Compound, Symmetry, Case, Functional, Average electron effective mass [mₑ]
delta-GaSe, No. 186, "isolated sheet, 2-layer slab", r²SCAN+D3(BJ)-ATM, 0.16